[BEEF-vdW + harmonic transition-state theory on rescaled rev-vdW-DF2 geometries and vibrations] inward diffusion of F at the Mo(111) surface, 1.9 F atoms/nm², from its most stable site up to 2.15 Å deep to that 2.15 to 4.3 Å deep (remark: not checked against measurements): log10 k (k in s⁻¹) at 200 °C = 5.0, log10 k (k in s⁻¹) at 300 °C = 6.3, log10 k (k in s⁻¹) at 400 °C = 7.2
[r2SCAN+rVV10//rev-vdW-DF2] the reaction SiH3CH3* → CH3* + SiH3* on Si-terminated tetragonal MoSi2(112) precovered with 19.4 Mo per nm², 1.24 nm² cell (remark: the same calculation in rev-vdW-DF2 missed its lab check on clean surfaces' barriers; the clean surface was searched harder than the layer; it binds differently on the clean surface): coverage-induced shift of the transition-state energy from its clean-surface value, both relative to the gas phase = -2.98 eV
[harmonic transition-state theory on rev-vdW-DF2] the reaction Al(CH3)2Cl* → Al(CH3)Cl* + CH3* on Rh(100) (remark: this method missed its lab check on barriers; it probably has a faster way to split; the saddle is mainly another motion than the bond's breaking): log10 of the rate constant of the forward reaction in s⁻¹ at 200 °C = 12.5, log10 of the rate constant of the forward reaction in s⁻¹ at 300 °C = 12.5, log10 of the rate constant of the forward reaction in s⁻¹ at 400 °C = 12.5, log10(k_rev/s⁻¹) at 300 °C, per site at unit coverages = 8.6, log10 of the reactive sticking coefficient at 300 °C = 0.0
[r2SCAN+rVV10] amine-functionalized monoclinic HfO2(001) (3.8 bridging NH2 per nm², 3.8 bridging OH per nm²), band of the O-H stretch of hydrogen-bonded OH bonded to two Hf and Mo (one mode per cell) at the reacting site after the step N-H* + MoO2Cl2 → N-MoO2Cl* + HCl, cell covering 1.1 square nanometres (remark: not checked against measurements; the product may have lower forms): infrared intensity I_⊥ (per cell, field perpendicular to the surface plane) = 3.2 km/mol
[HISS] indium vacancy near the interface between Al2O3 and As-terminated In0.5Ga0.5As(001), in In0.5Ga0.5As, 5.4 Å off interface 2, lower face (001) of In0.5Ga0.5As terminated by As against Al2O3, bonded to 4 As (remark: one site in one model; the same calculation in HSE06 missed its lab check): effective U for charge state -1 = 1.03 eV, effective U for charge state -2 = -0.29 eV
[r2SCAN on HSE06 geometries] β-Ga2O3, vacancy–calcium defect pair (V_O–Ca_Ga), charge +3, spin 1, on the Ga site with 4 O at a mean 1.84 Å and the O site with 3 Ga at a mean 1.91 Å, about C1 symmetry, nucleus: O with 3 Ga at 1.84 to 1.98 Å, 2.55 Å from the atom with the most spin (remark: in a test radical the isotropic part was over 25% off the all-electron value): Fermi contact hyperfine coupling a_iso of ¹⁷O = -17.3 MHz, electron–nuclear dipolar coupling constant T for ¹⁷O (A∥ = A_iso + 2T) = -13.1 MHz
[harmonic transition-state theory on r2SCAN+rVV10//rev-vdW-DF2] the reaction RhCl(CO)2* → Rh(CO)2* + Cl* on Al/Rh-terminated RhAl(110) precovered with 3.0 CH3CH(CH2)CH3 per nm², 1.01 nm² cell (remark: the same calculation in rev-vdW-DF2 missed its lab check on clean surfaces' barriers; may be too fast, as any rise to the separated fragments isn't counted): log10 of the rate constant of the forward reaction in s⁻¹ at 200 °C = 11.2, log10 of the rate constant of the forward reaction in s⁻¹ at 300 °C = 11.7, log10 of the rate constant of the forward reaction in s⁻¹ at 400 °C = 12.0, log10(reaction probability per collision from the gas) at 300 °C, site blocking by the layer ignored = 0.0
[rev-vdW-DF2] Hf(MeCp)2Me(OMe) adsorbed on bare Ru(0001), associative (non-dissociative) adsorption at 0.63 nm⁻² (remark: partly dissociated, with a bond stretched by over 18%; at best metastable, as a reacted form is lower in r2SCAN+rVV10): d_min(Hf_ads-Ru_surf) = 2.69 angstrom
[DFT (r2SCAN)] amorphous oxide of Ga and Zn in the atomic ratio 2:1, O atom (bonded to 2 Ga and 1 Zn; 3.47 Å from the defect) at an O vacancy (charge +2; the missing O was bonded to 2 Ga and 1 Zn; nearest metals Zn at 1.8 Å, Ga at 2.1 Å, Ga at 2.6 Å, Zn at 3.0 Å and Ga at 3.3 Å) (remark: such values missed their lab check; a learned potential made the glass): C_Q (e²qQ/h) of ¹⁷O = 4.25 MHz, EFG asymmetry parameter η = 0.54
[DD-r2SCAN] alpha-quartz SiO2, phosphorus–boron defect pair (P_Si–B_Si), spin magnetic moments of 1 and 0 μB in charge states -1 and -2, respectively, metastable in charge state -1 (remark: one charge is never the lowest (negative U); the pair isn't bound at some charges; such values missed their lab check): relaxation energy in charge state -1, from the equilibrium geometry of charge state -2 = 3.29 eV, relaxation energy in charge state -2, from the equilibrium geometry of charge state -1 = 3.05 eV
[HSE06 on r2SCAN geometries] amorphous InGaZnO_x (In/Ga/Zn molar ratio 1/2/1), O atom (bonded to 1 In and 3 Ga; 4.00 Å from the defect) at interstitial H (charge -1; as H on metal; nearest metals Zn at 1.6 Å, Zn at 1.8 Å, Zn at 2.9 Å, In at 3.3 Å and Ga at 3.5 Å) (remark: such values missed their lab check; a learned potential made the glass; usually not the lowest form at this charge; includes a lasting rearrangement of the glass): C_Q (e²qQ/h) of ¹⁷O = 4.23 MHz
[r2SCAN+rVV10//rev-vdW-DF2] N2/Ni2Al3(10-11) (Al-terminated) (remark: the same calculation in rev-vdW-DF2 missed its lab check): chemisorption or physisorption energy (negative if bound) = -1.36 eV, formation energy w.r.t. NH3(g) + H2(g) = 0.63 eV
[ωB97M-V//ωB97X-D3(BJ)] the gas-phase abstraction Ru(cymene)(chd) + CH3 → Ru(cyclo[C(CH(CH3)2)CHCHC(CH2)CHCH])(chd) + CH4, chd: 1,3-cyclohexadiene, cymene: p-cymene (remark: this method missed its lab check on activation energies): enthalpy barrier at 298 K with respect to the free reactants on the doublet potential energy surface = 43.4 kJ mol⁻¹
[hybrid DFT (HSE06)] m-ZrO2, beryllium atom occupying a zirconium lattice site (Be_Zr), spin magnetic moments of 0 and 1 μB in charge states 0 and -1, respectively, metastable in charge state -1 (remark: it has rearranged away from the named sites; the same atoms are lower as another defect; one charge is never the lowest (negative U); one vibration describes it poorly; such values missed their lab check): effective vibrational energy ħΩ of the charge 0 state along the 0/-1 configuration coordinate = 106 meV, effective vibrational energy ħΩ of the charge -1 state along the 0/-1 configuration coordinate = 42 meV
[r2SCAN+rVV10] single Br atom on free-standing single-layer 1H-MoS2 with a monovacancy in the upper S plane, resting site of an atom coming from above: largest harmonic wavenumber from the guest-only partial Hessian (sheet frozen) = 167 cm^-1, 2nd largest harmonic wavenumber from the guest-only partial Hessian (sheet frozen) = 162 cm^-1, wavenumber of the guest's 3rd highest vibration in the harmonic approximation (sheet immobilized) = 121 cm^-1
[DFT (r2SCAN)] ZnO (P63mc, no. 186), wurtzite, [0001] tension at a fixed hydrostatic pressure of 8 GPa, other stress components relaxed, stress and strain relative to the hydrostatic state: minimum acoustic wave modulus ρv_min² (22.5% strain in tension) = 6.4 GPa
[DFT (r2SCAN)] AlAs (F-43m), Si on As's site at the Al core of the 90° Shockley partial, Burgers vector 1/6⟨112⟩, line along ⟨110⟩, glide plane (111), core structure: glide set, with the double-period reconstruction, one defect per 16.1 Å of line (remark: this method missed its lab check in Si): binding energy to the dislocation in charge state 0 (positive = attractive) = 0.92 eV
[hybrid DFT (HSE06)] Sn on Ga's site near the interface of amorphous Al2O3 on amorphous InGaZnO4, 2.5 Å into the amorphous InGaZnO4 from interface 2, at a site bonded to 4 O (remark: one site in one model; shallow levels aren't counted): stable defect charge from VBM to CBM of amorphous InGaZnO4 = 1 e
[rev-vdW-DF2] unfunctionalized GaN(10-10), ordered monolayer of the carboxylic acid C5H10O2 (R-COOH → RCOO* + H*, R = butyl, H* on a surface anion), 4.06 molecules/nm², 2 per cell: number of gauche torsions along the tails, N_g = 0 per cell, average number of molecule–surface bonds = 1.5 per molecule, average O(molecule)–Ga(surface) bond distance = 1.96 angstrom
[LAK on r2SCAN geometries] amorphous In2O3, O atom (bonded to 4 In; 1.74 Å from the defect) at interstitial H (charge +1; as a hydroxyl; nearest metals In at 2.6 Å, In at 2.6 Å, In at 2.6 Å, In at 2.7 Å and In at 2.8 Å) (remark: such values missed their lab check; a learned potential made the glass): C_Q (e²qQ/h) of ¹⁷O = 2.24 MHz
[PBEsol on r2SCAN geometries] TiC (Fm-3m, no. 225), tin diffusing by the vacancy mechanism, substitutional on the C site, paired with V_C (remark: not checked against measurements; activation energies built on it missed their lab check): migration energy for three-dimensional diffusion = 2.84 eV, highest saddle-point energy for solute jumps, relative to the most stable solute–vacancy pair = 1.58 eV
[HSE06 on r2SCAN geometries] amorphous InGaZnO_x (In/Ga/Zn molar ratio 4/2/3), In atom (neighbours O at 2.07, 2.09, 2.14, 2.24 and 2.28 Å; nearest metal In at 3.23 Å; 2.23 Å from the defect) at an O vacancy with one H 3.5 Å away (charge 0; as H on metal; the missing O was bonded to 1 In, 1 Ga and 2 Zn; the metals nearest to the vacant site are In at 1.7 Å, In at 2.2 Å, In at 2.3 Å, Zn at 2.9 Å and Ga at 3.4 Å) (remark: not checked against measurements; a learned potential made the glass; this method's Ga and In couplings were 30 to 70% too small in two measured radicals; the isotropic part lacks core polarization; this form is never the stable one in HSE06): a_iso(¹¹⁵In) = 64.1 MHz, ¹¹⁵In hyperfine interaction along the principal axis of weakest coupling = 51.6 MHz, principal ¹¹⁵In hyperfine coupling constant of intermediate magnitude = 53.6 MHz, ¹¹⁵In A-tensor principal value (largest by absolute value) = 87.1 MHz
[rev-vdW-DF2] bare tetragonal SrTiO3(001), SrO-ended, ordered monolayer of the thiol C8H18S (R-SH → RS* + H*, R = octyl, H* on a surface anion), 4.95 molecules/nm², 3 per cell (remark: protons moved, so the layer isn't quite the equation's product): number of gauche torsions along the tails, N_g = 0 per cell, average number of molecule–surface bonds = 2 per molecule, average S(molecule)–Sr(surface) bond distance = 3.11 angstrom
[PBEsol on rescaled r2SCAN geometries] NbP (I41md, no. 109), free-standing 0.66 nm thick (112) film, thickness: 6 atomic layers, termination: asymmetric (Nb on top), adsorbate: O (ordered, top side only), coverage: 3.4 atoms/nm²: DOS(E_F) normalised by the number of atoms in the conductor = 0.537 states/(eV atom)